Relaxed structures from a DFT study of Al on Sc's site next to F on O's site in Sc2O3 (Ia-3)

They can include metastable forms and reference structures, such as a clean host or a free molecule. Learned potentials proposed many of the starting structures, and made any amorphous part.

A periodic cell (AlFO95Sc63, charge -1), relaxed in DD-r2SCAN (23.5% exact exchange):
160
Lattice="0 9.7988 9.7988 -9.7988 -9.7988 0 0 -9.7988 9.7988" pbc="T T T"
O -1.519 -1.083 1.061
O -3.834 -3.38 1.161
O -6.081 -5.968 1.492
Sc -7.476 -7.452 2.342
Sc -0.255 0.093 2.323
Sc -4.57 -4.906 2.443
Sc -2.432 -2.424 2.467
O -6.074 -3.835 3.385
O -3.742 -1.069 3.377
O -8.68 -8.764 3.487
O -5.994 -8.306 3.732
O -3.841 -6.415 3.734
O -1.073 -1.513 3.746
O -1.638 1.239 3.655
O -8.363 -6.071 3.833
O -3.391 -3.738 3.831
Sc -0.045 2.439 4.522
Sc -4.901 -2.453 4.554
Sc -2.435 -0.322 4.844
Sc -7.353 -9.454 4.91
Sc -2.455 -5.249 4.905
Sc -7.37 -4.566 4.891
Sc -4.916 -7.354 5.233
Sc -0.011 -2.444 5.24
O -8.289 -10.966 5.976
O -3.388 -8.637 5.976
O -6.42 -6.067 5.96
O -1.515 -3.744 5.975
O -3.821 -1.507 6.045
O -3.357 1.169 5.959
O -1.067 3.395 6.042
O -8.753 -8.276 6.085
O -1.069 -6.424 6.064
O -5.972 -3.391 6.059
O -8.637 -13.64 6.429
O -6.065 -8.73 6.422
O -3.739 -5.972 6.413
O -8.641 -3.831 6.412
O -1.164 -1.05 6.405
Sc -9.452 -9.796 7.349
Sc -4.559 -9.792 7.343
Sc -7.352 -7.347 7.349
Sc -5.247 -4.892 7.349
Sc -2.453 -2.447 7.348
Sc -2.452 2.448 7.349
Sc -0.348 4.905 7.346
Sc -7.361 -12.249 7.351
Sc -2.432 -7.334 7.376
Sc -0.352 -4.921 7.376
Sc -7.336 -2.422 7.379
Sc -4.558 -0.013 7.35
O -8.615 -15.784 8.282
O -6.064 -10.86 8.287
O -8.635 -5.963 8.285
O -3.739 -3.834 8.295
O -6.044 -1.083 8.252
O -1.16 1.074 8.288
O -1.153 -8.751 8.372
O -8.732 -11.303 8.643
O -5.947 -6.412 8.643
O -1.064 -3.387 8.647
O -3.827 1.52 8.63
O -1.071 6.413 8.636
O -6.407 -13.525 8.735
O -3.395 -10.95 8.743
O -8.28 -8.63 8.746
O -3.844 -8.289 8.66
O -1.534 -6.06 8.73
O -6.418 -3.74 8.736
O -8.755 -1.501 8.663
O -3.38 -1.159 8.736
O -1.513 3.743 8.729
Sc 0.001 2.451 9.447
Sc -9.644 -17.265 9.496
Sc -4.909 -12.252 9.454
Sc -4.932 -2.42 9.454
Sc -7.346 -15.027 9.799
Sc -7.341 -10.14 9.802
Sc -2.512 -9.456 9.786
Sc -7.34 -5.259 9.795
Sc -2.437 -4.572 9.813
Sc -2.454 0.357 9.797
Sc -2.453 5.258 9.804
Sc -7.54 -0.239 9.937
Sc -4.903 2.458 10.144
Sc -4.866 -7.322 10.19
Sc -9.795 -2.455 10.169
Sc -0.001 -2.44 10.151
O -8.767 -16.114 10.949
O -8.285 -13.503 10.863
O -6.37 -8.628 10.857
O -8.284 -3.78 10.861
O -1.517 -1.153 10.869
O -6.336 1.165 10.852
O -3.383 3.745 10.867
O -5.954 -11.297 10.965
F -1.328 -7.959 11.014
O -8.722 -6.428 10.961
O -3.302 -6.097 10.985
O -3.846 -3.404 10.97
O -5.985 -1.508 10.979
O -1.062 1.522 10.961
O -8.633 -10.848 11.313
O -6.038 -5.958 11.315
O -1.169 -3.808 11.318
O -3.716 1.064 11.319
O -1.165 5.983 11.314
O -3.679 -8.63 11.418
O -8.664 -1.23 11.436
Sc -9.484 -14.701 12.246
Sc -7.345 -7.349 12.245
Sc -2.457 -2.444 12.244
Sc -5.248 -0.001 12.249
Sc -0.355 0.004 12.246
Sc -2.455 2.453 12.246
Sc -7.352 -12.243 12.25
Sc -5.227 -9.777 12.258
Al -2.561 -7.29 12.338
Sc -9.445 -4.903 12.251
Sc -4.52 -4.905 12.262
Sc -7.322 -2.492 12.252
O -1.252 -6.037 13.089
O -8.634 -8.731 13.164
O -6.041 -3.87 13.216
O -3.734 -1.072 13.195
O -1.167 3.84 13.184
O -8.741 -13.178 13.536
O -5.968 -8.28 13.526
O -3.776 -6.499 13.506
O -8.732 -3.419 13.549
O -1.067 -1.51 13.538
O -6.406 -10.954 13.631
O -8.282 -6.071 13.627
O -3.379 -3.754 13.639
O -1.517 1.164 13.632
O -6.404 -1.183 13.652
Sc -0.003 2.449 14.337
Sc -4.902 -2.455 14.358
Sc -7.348 -9.446 14.69
Sc -2.436 -5.268 14.681
Sc -7.354 -4.552 14.707
Sc -2.452 -0.347 14.701
Sc -4.877 -7.366 15.036
Sc -9.792 -12.244 15.052
O -6.374 -6.053 15.725
O -8.288 -10.956 15.768
O -8.736 -8.281 15.818
O -1.514 -3.736 15.758
O -5.969 -3.377 15.871
O -3.835 -1.514 15.871
O -6.04 -8.73 16.171
O -3.726 -5.957 16.188
O -1.168 -1.058 16.215
Sc -9.433 -9.797 17.145
Sc -7.329 -7.33 17.102
Sc -5.239 -4.895 17.138
Sc -2.443 -2.45 17.145
O -3.733 -3.826 18.081
O -8.183 -8.643 18.367
O -5.946 -6.393 18.412

A periodic cell (AlFO95Sc63, charge +1), relaxed in r2SCAN:
160
Lattice="0 9.8338 9.8338 -9.8338 -9.8338 0 0 -9.8338 9.8338" pbc="T T T"
O -1.512 -1.109 1.08
O -3.847 -3.395 1.17
O -6.1 -5.989 1.525
Sc -7.385 -7.382 2.457
Sc -4.569 -4.922 2.461
Sc -2.472 -2.47 2.456
Sc -0.365 -0.06 2.508
O -8.711 -8.778 3.396
O -6.093 -3.855 3.398
O -3.746 -1.079 3.393
O -6.01 -8.311 3.749
O -3.854 -6.439 3.75
O -1.655 1.219 3.681
O -8.372 -6.095 3.843
O -3.395 -3.751 3.845
O -1.059 -1.497 3.757
Sc -0.046 2.443 4.517
Sc -4.925 -2.464 4.564
Sc -7.389 -9.48 4.923
Sc -2.46 -5.275 4.915
Sc -7.391 -4.573 4.912
Sc -2.484 -0.333 4.905
Sc -9.83 -12.292 5.282
Sc -4.925 -7.376 5.269
O -8.317 -11.003 5.99
O -3.401 -8.666 5.998
O -6.442 -6.089 5.977
O -1.523 -3.747 5.984
O -3.386 1.17 5.988
O -8.787 -8.314 6.074
O -1.073 -6.444 6.089
O -5.989 -3.402 6.081
O -3.85 -1.514 6.078
O -1.069 3.4 6.053
O -8.67 -13.681 6.438
O -6.094 -8.77 6.435
O -3.749 -5.994 6.441
O -8.666 -3.847 6.432
O -1.176 -1.055 6.426
Sc -7.38 -12.29 7.381
Sc -9.485 -9.83 7.378
Sc -4.58 -9.836 7.371
Sc -7.38 -7.373 7.375
Sc -2.464 -7.376 7.374
Sc -5.269 -4.918 7.375
Sc -0.366 -4.9 7.363
Sc -7.372 -2.46 7.371
Sc -2.462 -2.457 7.38
Sc -4.56 -0.006 7.381
Sc -2.456 2.461 7.38
Sc -0.349 4.918 7.369
O -8.661 -15.815 8.297
O -6.086 -10.906 8.319
O -8.66 -5.98 8.313
O -3.743 -3.864 8.327
O -6.081 -1.07 8.317
O -1.168 1.074 8.317
O -1.168 -8.771 8.393
O -8.764 -11.348 8.671
O -3.857 -8.322 8.691
O -5.966 -6.436 8.674
O -1.069 -3.402 8.672
O -8.763 -1.513 8.666
O -3.849 1.522 8.664
O -1.066 6.442 8.662
O -6.437 -13.585 8.773
O -3.402 -10.994 8.784
O -8.309 -8.66 8.773
O -1.514 -6.088 8.761
O -6.435 -3.747 8.763
O -3.397 -1.173 8.769
O -1.515 3.753 8.757
Sc -9.777 -17.151 9.404
Sc -4.928 -12.299 9.487
Sc -9.829 -7.373 9.483
Sc -4.914 -2.469 9.483
Sc -7.366 -15.099 9.837
Sc -7.363 -10.178 9.84
Sc -2.516 -9.494 9.819
Sc -7.363 -5.27 9.83
Sc -7.367 -0.356 9.833
Sc -2.458 0.355 9.836
Sc -2.457 5.271 9.83
Sc -2.444 -4.584 9.862
Sc -9.832 -12.286 10.188
Sc -4.877 -7.348 10.225
Sc -9.827 -2.453 10.182
Sc -4.918 2.456 10.187
O -8.325 -13.598 10.905
O -6.369 -8.659 10.898
O -8.314 -3.745 10.896
O -1.522 -1.165 10.906
O -6.445 1.167 10.906
O -3.403 3.751 10.899
O -8.789 -16.297 10.982
O -5.97 -11.343 11.01
F -1.057 -8.232 11.016
O -8.747 -6.437 11.002
O -3.266 -6.14 11.034
O -3.854 -3.431 11.007
O -5.981 -1.521 11.004
O -1.067 1.524 11.004
O -8.659 -10.899 11.354
O -6.048 -5.976 11.353
O -1.172 -3.836 11.36
O -8.671 -1.064 11.358
O -3.753 1.068 11.355
O -1.168 6.005 11.35
O -3.628 -8.654 11.464
Sc -9.519 -14.77 12.278
Sc -7.378 -12.294 12.293
Sc -5.239 -9.816 12.308
Sc -7.364 -7.372 12.293
Sc -9.478 -4.915 12.29
Sc -4.539 -4.92 12.311
Sc -7.369 -2.464 12.294
Sc -2.461 -2.452 12.296
Sc -5.275 -0.001 12.297
Sc -0.353 0.003 12.292
Sc -2.459 2.458 12.291
Al -2.591 -7.319 12.418
O -1.257 -6.092 13.117
O -8.66 -8.761 13.224
O -6.08 -3.856 13.237
O -3.754 -1.072 13.237
O -1.168 3.854 13.23
O -8.785 -13.245 13.575
O -5.982 -8.316 13.585
O -3.804 -6.521 13.569
O -8.77 -3.394 13.583
O -1.073 -1.517 13.585
O -6.428 -10.997 13.678
O -8.308 -6.084 13.677
O -3.4 -3.766 13.692
O -6.442 -1.169 13.687
O -1.519 1.17 13.686
Sc -9.831 -7.375 14.395
Sc -4.923 -2.46 14.405
Sc -7.378 -9.485 14.745
Sc -2.451 -5.288 14.744
Sc -7.377 -4.563 14.751
Sc -2.461 -0.351 14.753
Sc -4.912 -7.387 15.106
Sc 0 -2.457 15.099
O -8.319 -11.001 15.818
O -6.428 -6.088 15.81
O -1.52 -3.751 15.811
O -8.769 -8.315 15.921
O -5.989 -3.398 15.925
O -3.855 -1.518 15.928
O -6.079 -8.772 16.266
O -3.745 -5.978 16.251
O -1.174 -1.059 16.279
Sc -9.482 -9.839 17.213
Sc -7.353 -7.382 17.191
Sc -5.266 -4.915 17.205
Sc -2.457 -2.465 17.202
O -3.748 -3.846 18.149
O -5.982 -6.434 18.497
O -8.306 -8.657 18.593

A periodic cell (AlFO95Sc63, net moment 1 μB), relaxed in r2SCAN:
160
Lattice="0 9.8338 9.8338 -9.8338 -9.8338 0 0 -9.8338 9.8338" pbc="T T T"
O -1.514 -1.087 1.066
O -3.846 -3.389 1.169
O -6.099 -5.986 1.515
Sc -7.428 -7.417 2.417
Sc -0.32 0.021 2.425
Sc -4.572 -4.919 2.457
Sc -2.453 -2.446 2.467
O -8.705 -8.78 3.437
O -6.093 -3.852 3.399
O -3.748 -1.073 3.392
O -6.008 -8.32 3.748
O -3.855 -6.436 3.749
O -1.053 -1.492 3.742
O -1.645 1.232 3.685
O -3.395 -3.746 3.846
O -8.375 -6.092 3.851
Sc -0.044 2.449 4.529
Sc -4.92 -2.46 4.567
Sc -7.383 -9.483 4.924
Sc -2.46 -5.272 4.919
Sc -7.391 -4.573 4.913
Sc -2.461 -0.326 4.884
Sc -4.925 -7.377 5.264
Sc -0.003 -2.455 5.266
O -8.318 -11.006 5.989
O -3.398 -8.666 5.998
O -6.44 -6.088 5.979
O -1.52 -3.751 5.987
O -3.378 1.171 5.985
O -8.785 -8.312 6.087
O -1.072 -6.447 6.089
O -5.989 -3.398 6.085
O -3.845 -1.512 6.075
O -1.067 3.403 6.061
O -8.669 -13.687 6.445
O -6.091 -8.767 6.438
O -3.747 -5.993 6.442
O -8.666 -3.845 6.437
O -1.173 -1.055 6.422
Sc -7.384 -12.293 7.378
Sc -9.485 -9.832 7.374
Sc -4.578 -9.832 7.368
Sc -7.38 -7.373 7.374
Sc -2.45 -7.367 7.393
Sc -5.267 -4.914 7.377
Sc -0.358 -4.922 7.385
Sc -2.461 -2.458 7.376
Sc -7.366 -2.444 7.39
Sc -4.571 -0.009 7.38
Sc -2.459 2.459 7.377
Sc -0.35 4.921 7.371
O -8.653 -15.83 8.31
O -6.088 -10.902 8.316
O -8.663 -5.982 8.312
O -3.746 -3.858 8.325
O -6.088 -1.065 8.318
O -1.168 1.073 8.315
O -1.16 -8.785 8.41
O -8.767 -11.347 8.669
O -3.861 -8.318 8.688
O -5.968 -6.436 8.672
O -1.068 -3.403 8.673
O -8.779 -1.509 8.682
O -3.847 1.523 8.662
O -1.069 6.439 8.665
O -6.434 -13.579 8.77
O -3.408 -10.992 8.779
O -8.311 -8.661 8.772
O -1.517 -6.095 8.769
O -6.437 -3.748 8.767
O -3.397 -1.17 8.768
O -1.518 3.754 8.76
Sc -9.73 -17.242 9.468
Sc -4.929 -12.298 9.486
Sc -9.832 -7.374 9.48
Sc -4.93 -2.45 9.487
Sc -7.368 -15.091 9.835
Sc -7.368 -10.179 9.836
Sc -2.53 -9.492 9.82
Sc -7.366 -5.277 9.829
Sc -2.462 0.357 9.833
Sc -2.459 5.276 9.834
Sc -2.444 -4.59 9.854
Sc -7.455 -0.314 9.895
Sc -4.885 -7.349 10.226
Sc -9.826 -2.46 10.199
Sc 0 -2.453 10.188
Sc -4.92 2.461 10.185
O -8.319 -13.576 10.902
O -6.389 -8.659 10.894
O -8.313 -3.773 10.896
O -1.524 -1.164 10.904
O -6.409 1.171 10.901
O -3.399 3.755 10.901
O -8.787 -16.238 10.995
O -5.973 -11.342 11.006
O -8.754 -6.446 11
O -3.297 -6.129 11.023
O -3.858 -3.424 11.009
O -5.988 -1.517 11.012
O -1.068 1.525 11.001
F -1.266 -8.038 11.07
O -8.662 -10.894 11.353
O -6.058 -5.978 11.354
O -1.173 -3.832 11.358
O -8.67 -1.165 11.426
O -3.743 1.068 11.357
O -1.169 6.008 11.355
O -3.675 -8.664 11.46
Sc -9.515 -14.761 12.285
Sc -7.378 -12.291 12.293
Sc -5.246 -9.814 12.302
Sc -7.371 -7.375 12.289
Sc -9.478 -4.919 12.292
Sc -4.535 -4.925 12.308
Sc -7.357 -2.487 12.296
Sc -2.463 -2.455 12.291
Sc -5.271 -0.002 12.297
Sc -0.357 0.002 12.289
Sc -2.462 2.46 12.29
Al -2.567 -7.321 12.383
O -1.252 -6.07 13.129
O -8.664 -8.764 13.215
O -3.749 -1.074 13.239
O -1.172 3.855 13.229
O -6.07 -3.875 13.253
O -8.777 -13.233 13.58
O -5.987 -8.312 13.577
O -3.789 -6.527 13.555
O -8.767 -3.415 13.589
O -1.071 -1.518 13.584
O -6.43 -10.997 13.68
O -8.311 -6.09 13.677
O -3.393 -3.767 13.69
O -6.432 -1.179 13.696
O -1.523 1.169 13.682
Sc -4.92 -2.464 14.406
Sc -0.001 2.457 14.389
Sc -7.376 -9.481 14.741
Sc -2.445 -5.29 14.736
Sc -7.378 -4.567 14.755
Sc -2.46 -0.35 14.753
Sc -9.83 -12.289 15.104
Sc -4.9 -7.39 15.093
O -8.316 -10.998 15.823
O -6.408 -6.081 15.79
O -1.519 -3.749 15.812
O -8.77 -8.312 15.894
O -5.989 -3.392 15.928
O -3.851 -1.52 15.928
O -6.07 -8.769 16.243
O -3.74 -5.977 16.246
O -1.173 -1.058 16.275
Sc -9.471 -9.834 17.207
Sc -7.353 -7.369 17.174
Sc -5.261 -4.914 17.2
Sc -2.453 -2.462 17.204
O -3.746 -3.844 18.147
O -8.242 -8.665 18.495
O -5.971 -6.424 18.486

A periodic cell (AlFO95Sc63, charge -1), relaxed in r2SCAN:
160
Lattice="0 9.8338 9.8338 -9.8338 -9.8338 0 0 -9.8338 9.8338" pbc="T T T"
O -1.527 -1.09 1.064
O -3.85 -3.392 1.167
O -6.102 -5.984 1.496
Sc -0.274 0.089 2.345
Sc -7.499 -7.476 2.353
Sc -4.585 -4.923 2.451
Sc -2.441 -2.435 2.478
O -6.098 -3.851 3.396
O -3.752 -1.071 3.39
O -8.712 -8.796 3.491
O -6.012 -8.337 3.746
O -3.857 -6.438 3.745
O -1.648 1.243 3.675
O -3.403 -3.749 3.848
O -1.071 -1.516 3.755
O -8.394 -6.092 3.853
Sc -0.044 2.45 4.538
Sc -4.919 -2.462 4.569
Sc -7.38 -9.485 4.925
Sc -2.464 -5.269 4.921
Sc -7.397 -4.58 4.908
Sc -2.445 -0.324 4.865
Sc -4.934 -7.381 5.252
Sc -0.011 -2.453 5.26
O -8.318 -11.007 5.994
O -3.401 -8.667 5.994
O -6.443 -6.09 5.978
O -1.521 -3.755 5.993
O -3.37 1.175 5.981
O -8.786 -8.306 6.107
O -1.071 -6.447 6.088
O -5.99 -3.402 6.083
O -3.838 -1.513 6.069
O -1.068 3.407 6.067
O -6.09 -8.764 6.445
O -3.751 -5.99 6.436
O -8.67 -3.847 6.436
O -1.17 -1.052 6.428
O -8.667 -13.69 6.452
Sc -7.387 -12.293 7.377
Sc -9.484 -9.831 7.375
Sc -4.575 -9.827 7.368
Sc -7.379 -7.373 7.375
Sc -2.442 -7.359 7.402
Sc -5.267 -4.911 7.374
Sc -0.357 -4.935 7.4
Sc -2.462 -2.456 7.374
Sc -7.36 -2.431 7.404
Sc -4.573 -0.013 7.377
Sc -2.461 2.457 7.376
Sc -0.35 4.923 7.372
O -8.647 -15.837 8.31
O -6.087 -10.898 8.316
O -8.664 -5.981 8.314
O -3.751 -3.85 8.323
O -6.069 -1.081 8.284
O -1.166 1.076 8.317
O -1.158 -8.782 8.399
O -8.766 -11.344 8.672
O -3.861 -8.318 8.688
O -5.966 -6.435 8.671
O -1.066 -3.399 8.675
O -8.786 -1.508 8.693
O -3.843 1.526 8.66
O -1.072 6.438 8.666
O -6.431 -13.572 8.769
O -3.406 -10.991 8.775
O -8.309 -8.66 8.779
O -1.54 -6.084 8.764
O -6.441 -3.75 8.769
O -3.392 -1.165 8.769
O -1.518 3.755 8.763
Sc -9.686 -17.31 9.512
Sc -4.926 -12.296 9.486
Sc -9.833 -7.373 9.479
Sc -4.948 -2.431 9.485
Sc -7.372 -15.082 9.836
Sc -7.367 -10.178 9.836
Sc -2.52 -9.492 9.817
Sc -7.366 -5.279 9.829
Sc -2.446 -4.587 9.848
Sc -2.463 0.36 9.833
Sc -2.461 5.279 9.839
Sc -7.552 -0.254 9.967
Sc -4.883 -7.348 10.226
Sc -9.831 -2.462 10.208
Sc 0 -2.45 10.189
Sc -4.921 2.467 10.182
O -8.314 -13.552 10.899
O -6.392 -8.657 10.893
O -8.313 -3.789 10.897
O -1.523 -1.159 10.906
O -6.362 1.17 10.889
O -3.393 3.756 10.904
O -8.802 -16.18 10.99
O -5.972 -11.338 11.006
O -8.755 -6.451 11.001
O -3.309 -6.122 11.023
O -3.863 -3.416 11.011
O -6.003 -1.515 11.018
O -1.063 1.528 11.002
F -1.31 -8 11.063
O -8.662 -10.885 11.354
O -6.06 -5.977 11.355
O -1.176 -3.825 11.358
O -3.727 1.066 11.36
O -1.171 6.003 11.356
O -3.686 -8.662 11.459
O -8.695 -1.223 11.474
Sc -9.518 -14.756 12.29
Sc -7.378 -12.287 12.294
Sc -5.246 -9.813 12.301
Sc -7.371 -7.375 12.289
Sc -9.477 -4.92 12.294
Sc -4.536 -4.921 12.306
Sc -7.35 -2.498 12.294
Sc -2.465 -2.454 12.289
Sc -5.267 0 12.295
Sc -0.358 0.004 12.29
Sc -2.463 2.462 12.289
Al -2.57 -7.317 12.383
O -1.259 -6.061 13.134
O -8.663 -8.764 13.211
O -3.746 -1.073 13.241
O -1.173 3.856 13.231
O -6.066 -3.886 13.262
O -8.773 -13.222 13.583
O -5.986 -8.31 13.573
O -3.793 -6.522 13.554
O -8.766 -3.429 13.595
O -1.069 -1.516 13.584
O -6.429 -10.994 13.681
O -8.311 -6.094 13.678
O -3.391 -3.765 13.69
O -6.429 -1.189 13.702
O -1.522 1.169 13.683
Sc -4.921 -2.464 14.407
Sc -0.002 2.458 14.387
Sc -7.373 -9.478 14.742
Sc -2.444 -5.288 14.735
Sc -7.38 -4.567 14.759
Sc -2.461 -0.349 14.754
Sc -9.827 -12.289 15.107
Sc -4.896 -7.391 15.092
O -8.316 -10.997 15.823
O -6.399 -6.077 15.78
O -1.52 -3.748 15.813
O -8.77 -8.31 15.879
O -5.989 -3.388 15.93
O -3.851 -1.52 15.928
O -6.064 -8.764 16.231
O -3.738 -5.975 16.247
O -1.173 -1.059 16.274
Sc -9.465 -9.834 17.207
Sc -7.356 -7.358 17.166
Sc -5.26 -4.913 17.199
Sc -2.451 -2.46 17.205
O -3.745 -3.842 18.145
O -8.215 -8.674 18.444
O -5.966 -6.417 18.476
